Compound & Symmetry & System & Functional & Remark & Result \\
\hline
cubic ordered ZnTe$_{0.25}$Se$_{0.75}$ & P-43m & - & DFT-LDA & - & theoretical bandgap 1.0 eV \\
monoclinic AgMgCuSe$_2$ & P2/c & - & MS-B86bl & - & m$_e$* 0.30 m₀ \\
tetragonal PtAgCuAl & P4$_2$/mmc & - & GGA-PBEsol & - & c$_{33}$ 190.5 GPa; c$_{44}$ 86.53 GPa; ν$_{VRH}$ 0.379; polycrystalline P-wave velocity 4.482 km/s; transverse wave speed c$_T$ in a polycrystalline solid 1.981 km/s; Debye temperature from elastic wave velocities 275.1 K \\
Sc4TeSe5 & C2 & - & PET-OMAD-S (machine-learned potential) & - & transverse wave speed c$_T$ in a polycrystalline solid 2.437 km/s; Debye temperature from elastic wave velocities 279.4 K \\
tetragonal ordered CuGa$_{0.5}$Al$_{1.5}$ & P-4m2 & - & GGA-PBEsol & - & near-Fermi-level density of states (DOS, window half-width ≈ 0.2 eV) 0.284 states/eV per atom; polycrystalline shear modulus in the Voigt-Reuss-Hill approximation 57.65 GPa; polycrystalline Young's modulus (Hill) 145.7 GPa; c$_{11}$ 184.6 GPa; c$_{12}$ 49.95 GPa; c$_{13}$ 69.71 GPa \\
tetragonal TiAuIn$_2$ & P4/mmm & - & rev-vdW-DF2 & - & near-Fermi-level density of states (DOS, window half-width ≈ 0.2 eV) 0.567 states/eV per atom; ⟨v$_F$⟩ 4.250 10⁵ m/s \\
orthorhombic TaPt & Cmcm & under biaxial strain of +1.5% in the (010) plane & GGA-PBEsol & - & volume 17 Å³/atom \\
Mn2GaSi & P4/mmm & on the lattice of Mn2AlSi & r²SCAN & doubtful: the cells may be in different spin or electronic states, so their differences needn't come from the stated change & magnetic moment 1.1 Bohr magnetons per atom \\